r²SCAN with semicore states gives an In atom (bonded to 5 O at 2.06 to 2.16 Å) in In-Zn-O in the amorphous phase (In:Zn at. ratio 1:1) (defect-free, quenched sample 2) (remark: such values missed their lab check, which had only other elements; a learned potential made the glass) a quadrupole coupling C_Q of ¹¹⁵In of 86 MHz.